DFT (r2SCAN) predicts that cobalt replacing platinum (Co$_\text{Pt}$) in fluorite-type Sn$_2$Pt (Fm$\bar{3}$m) (1-in-8 replacement) (remark: doubtful) has a DOS within ~0.4 eV of E$_F$ of 0.296 states/eV per atom. r2SCAN+SOC predicts that InAuNi$_4$ (F$\bar{4}$3m) (remark: not the ground state; doubtful) has a DOS within ~0.4 eV of E$_F$ of 0.999 states/eV per atom. DFT (r2SCAN) gives phosphorus replacing carbon (P$_\text{C}$) (next to 1 Cr and 5 Ti) in Ti$_3$CrC$_2$N$_2$ (P4mm) (1-in-8 replacement) a DOS within ~0.4 eV of E$_F$ of 0.276 states/eV per atom, a spin polarization P close to the Fermi level of -1.50 %, a M$_{tot}$ per cell of 0.158 μB and a maximum local spin moment of 2.565 μB. HSE12s predicts that cobalt replacing ruthenium (Co$_\text{Ru}$) in Ru$_4$YLa (F$\bar{4}$3m) (1-in-16 replacement) has a DOS within ~0.4 eV of E$_F$ of 0.583 states/eV per atom, a spin polarization P close to the Fermi level of -30.10 % and a maximum local spin moment of 2.165 μB. r2SCAN+SOC predicts that a neutral H interstitial in Mg2ZnGa9 (P4/mmm) (24-atom cell) has a DOS within ~0.4 eV of E$_F$ of 0.305 states/eV per atom. DFT (r2SCAN) gives zirconium replacing tantalum (Zr$_\text{Ta}$) in Al$_2$Mo$_4$WTa (R$\bar{3}$m) (1-in-4 replacement) a DOS within ~0.4 eV of E$_F$ of 0.925 states/eV per atom. WC gives Al$_2$Ga$_4$N$_3$AsP$_2$ (R3) a DOS within ~0.4 eV of E$_F$ of 0.083 states/eV per atom. DFT (PBEsol) gives a ScSe(11$\bar{2}$0) slab (P6$_3$/mmc) (thickness t = 7.5 Å) a DOS within ~0.4 eV of E$_F$ of 0.835 states/eV per atom. DFT (PBEsol) gives aluminum replacing germanium (Al$_\text{Ge}$) (site 2 of 2) in Ge$_2$Si$_5$C$_5$Sn$_2$ (R3m) (1-in-6 replacement) (remark: doubtful: it relaxed to a cell whose proportions differ from the given one's by over 8%) a DOS within ~0.4 eV of E$_F$ of 0.165 states/eV per atom. HSEsol+SOC gives a neutral tungsten-on-molybdenum antisite defect (W$_\text{Mo}$) (site 2 of 2) in Mo$_2$WTaN$_4$ (C2) (24-atom simulation cell) a DOS within ~0.4 eV of E$_F$ of 0.414 states/eV per atom. DFT (r2SCAN) predicts that PdPt$_6$Mo (P4/mmm) has a DOS within ~0.4 eV of E$_F$ of 0.981 states/eV per atom. r2SCAN+rVV10 predicts that palladium replacing silicon (Pd$_\text{Si}$) (9-fold site) in Nb$_5$Si$_3$ (Fmmm) (1-in-12 replacement) has a DOS within ~0.4 eV of E$_F$ of 0.378 states/eV per atom.